Simulation summary

[mBEEF] orthorhombic VMoGe4 (Cmmm) (remark: doubtful: it includes the strain energy of another functional's geometry): ΔH_mix relative to MoGe2 (I4/mmm) and VGe2 (I4/mmm) = -0.337 meV atom⁻¹